Simulation summary

| Compound | Space group | Method | Remark | Direct absorption onset at α = 1 μm⁻¹ [eV] | Calculated onset–gap separation (E_onset − E_gap) [eV] | Direct absorption onset at α = 10 μm⁻¹ [eV] | Direct optical absorption coefficient α at λ = 589 nm [per μm] | Ideal solar cell efficiency for a 0.5 μm thick absorber with direct absorption only [%] |
|---|---|---|---|---|---|---|---|---|
| K2TeF6 | P4_2/mnm, tetragonal | r²SCAN shifted to the HSE06 gap | - | 5.52 | 0.01 | 5.52 | 0.00 | 0.0 |
| C14H24Cl2N4O10 | P-1, triclinic | r²SCAN+rVV10 shifted to the HSE06 gap | - | 5.24 | 0.01 | 5.25 | 0.00 | 0.0 |
| Na3AlV2O8 | P-3m1, trigonal | r²SCAN shifted to the HSE06 gap | - | 4.91 | 0.07 | 5.05 | 0.00 | 0.0 |
| C12H6Cl2N4O5 | P-1, triclinic | r²SCAN+rVV10 shifted to the HSE06 gap | - | 3.07 | 0.03 | 3.15 | 0.00 | 3.7 |
| C10H12Nd2O14 | P-1, triclinic | r²SCAN+rVV10 shifted to the HSE06 gap | 4f levels left out | 5.94 | 0.46 | 6.68 | 0.00 | 0.0 |
| Na2SrUBr8 | P2/m | r²SCAN+U shifted to the HSE06 gap | - | 3.00 | 0.12 | 4.33 | 0.00 | 3.1 |
| FeCr(PO4)2 | R3, rhombohedral | r²SCAN+U shifted to the HSE06 gap | - | 3.64 | 0.07 | 4.53 | 0.00 | 0.6 |
| Bi2Au5F21 | P-1, triclinic | r²SCAN shifted to the HSE06 gap | - | 3.78 | 0.19 | 4.22 | 0.00 | 0.3 |
| KNpSnBr6 | P-31c, trigonal | r²SCAN+rVV10 shifted to the HSE06 gap | - | 4.76 | 1.03 | 5.01 | 0.00 | 0.0 |
| ordered Mg0.5Zn0.5S | Cm, monoclinic | r²SCAN shifted to the HSE06 gap | - | 3.89 | 0.03 | 4.78 | 0.00 | 0.1 |
| Ac2CoFeO6 | P4/mmm | r²SCAN+U shifted to the HSE06 gap | - | 3.19 | 0.39 | 3.45 | 0.00 | 3.3 |
| C12H18BBrN3P | P-1, triclinic | r²SCAN+rVV10 shifted to the HSE06 gap | - | 4.34 | 0.02 | 4.34 | 0.00 | 0.0 |
| Dy2TiO5 | Pnma, orthorhombic | r²SCAN shifted to the HSE06 gap | 4f levels left out | 5.32 | 0.11 | 5.53 | 0.00 | 0.0 |
| HgCdPCl2 | C2/m, monoclinic | r²SCAN+rVV10 shifted to the HSE06 gap | - | 3.49 | 0.57 | 3.96 | 0.00 | 1.0 |
| MgNpBr6 | C2/m, monoclinic | r²SCAN+rVV10 shifted to the HSE06 gap | - | 2.98 | 0.22 | 3.42 | 0.00 | 4.1 |
| KLiAgBr3 | P2_1/m, monoclinic | r²SCAN+rVV10 shifted to the HSE06 gap | - | 4.11 | 0.21 | 5.12 | 0.00 | 0.0 |
| CsMoP2O7 | P21/c | r²SCAN+U shifted to the HSE06 gap | - | 4.19 | 0.08 | 6.12 | 0.00 | 0.0 |
| BaCm2F8 | C2/m, monoclinic | r²SCAN shifted to the HSE06 gap | - | 7.31 | 0.15 | 7.65 | 0.00 | 0.0 |
| AcCoIO6 | P312, trigonal | r²SCAN shifted to the HSE06 gap | - | 3.08 | 0.09 | 3.82 | 0.00 | 3.5 |
| K3La3PtO8 | R-3m, rhombohedral | r²SCAN shifted to the HSE06 gap | - | 4.45 | 1.33 | 4.81 | 0.00 | 0.3 |
| Li2CuBrCl2 | Cmc2_1, orthorhombic | r²SCAN shifted to the HSE06 gap | - | 4.29 | 0.08 | 5.52 | 0.00 | 0.0 |
| Na2PbF6 | P-31m, trigonal | r²SCAN shifted to the HSE06 gap | - | 5.71 | 0.06 | 6.09 | 0.00 | 0.0 |
| CsK2CuS2 | Pnnm, orthorhombic | r²SCAN+rVV10 shifted to the HSE06 gap | - | 3.68 | 0.27 | 3.92 | 0.00 | 0.5 |
| CrTaO4 | C2/m, monoclinic | r²SCAN+U shifted to the HSE06 gap | - | 4.24 | 0.18 | 4.40 | 0.00 | 0.0 |
| V2O5 | P2_1/c, monoclinic | r²SCAN+rVV10 shifted to the HSE06 gap | - | 3.72 | 0.13 | 4.10 | 0.00 | 0.6 |
| Na3FeIn2O6 | C2/m, monoclinic | r²SCAN+U shifted to the HSE06 gap | - | 3.84 | 0.25 | 4.42 | 0.00 | 0.2 |
| Sb5O6(PO4) | P212121 | r²SCAN shifted to the HSE06 gap | - | 4.34 | 0.01 | 4.45 | 0.00 | 0.0 |
| KPbCrF6 | P-31c, trigonal | r²SCAN+U shifted to the HSE06 gap | - | 5.31 | 0.23 | 6.80 | 0.00 | 0.0 |
| K6BaO4 | P6_3mc, hexagonal | r²SCAN shifted to the HSE06 gap | - | 3.53 | 0.39 | 4.09 | 0.00 | 1.2 |
| RaV2O5 | Pmmn, orthorhombic | r²SCAN+U shifted to the HSE06 gap | - | 3.49 | 0.12 | 4.10 | 0.00 | 1.3 |
| Cs2Mo3O9(SeO3) | P6_3, hexagonal | r²SCAN shifted to the HSE06 gap | - | 3.82 | 0.02 | 4.50 | 0.00 | 0.2 |
| C10H12AgF3N2O2 | P-1, triclinic | r²SCAN+rVV10 shifted to the HSE06 gap | - | 3.84 | 0.02 | 4.69 | 0.00 | 0.2 |